Simulation summary

We ran GGA-PBE on a 2D form of SSb2SeTe (remark: doubtful) and found that its electron affinity is 4.78 eV.